RhBO₃ (R-3c) / r2SCAN / computed Eg^dir: 1.65 eV
LiDy₂NbO₆ (R3) / HSE06 (remark: 4f levels left out) / computed Eg^dir: 5.58 eV / computed band gap with SOC: 5.46 eV
beta-strontium orthosilicate (P2₁/c) / r2SCAN / computed Eg^dir: 5.42 eV
O'3-NaNiO2 (C2/m) / r2SCAN+U / computed Eg^dir: 1.03 eV
Al₂Si₂O₇ (P-1) / HSE06 / computed Eg^dir: 7.28 eV
K₂ZrSb₂Se₆ (C2/m) / HSE06 / computed Eg^dir: 1.81 eV
Li4CuAgSb2 (P-4m2) / HSE06 / computed Eg^dir: 1.14 eV
lithium tantalate (R-3c) / HSE06 / computed Eg^dir: 4.89 eV [measured: LiTaO3 (R3c): smallest direct gap = 4.9 eV (298 K)]
ZnIn2SnAs4 (I-4) / HSE06 / computed Eg^dir: 0.37 eV
Ba₁₁CdTe₄O₂₄ (I4₁/a) / HSE06 / computed Eg^dir: 4.66 eV
magnesite (magnesium carbonate) (R-3c) / HSE06 / computed Eg^dir: 7.69 eV
ordered PbHf₀.₅Ti₀.₅O₃ (R3) / HSE06 / computed Eg^dir: 4.00 eV / computed band gap with SOC: 3.25 eV
Ga7GeAs3S4 (Pm) / HSE06 / computed Eg^dir: 1.46 eV
BaCaIn4As2P2 (P-3m1) / HSE06 / computed Eg^dir: 0.68 eV
RbTe₂O₆ (C2/m) / HSE06 / computed Eg^dir: 2.56 eV
ErBO3 (P-1) / HSE06 (remark: 4f levels left out) / computed Eg^dir: 6.98 eV
In₂ZrSe₃ (P2₁/m) / HSE06 / computed Eg^dir: 0.47 eV
beta-strontium bromide / HSE06 / computed Eg^dir: 5.64 eV
SrB₂O₃F₂ (P31m) / HSE06 / computed Eg^dir: 9.28 eV
Sr₂Ga₂O₅ (Pbca) / HSE06 / computed Eg^dir: 4.83 eV / computed band gap with SOC: 4.83 eV / mass per unit volume: 5.05 g/cm3 / formation energy ΔEcp relative to the most competing phases: 8 meV per atom
pyrochlore gadolinium hafnate / HSE06 / computed Eg^dir: 5.04 eV / computed band gap with SOC: 4.97 eV
Sc₁₁Nb₃O₂₄ (P1) / HSE06 / computed Eg^dir: 4.84 eV
lutetium oxyhydride (Pnma) / r2SCAN / computed Eg^dir: 3.76 eV
ordered CuIn₀.₅Al₀.₅Se₁.₅S₀.₅ (P1) / HSE06 / computed Eg^dir: 1.60 eV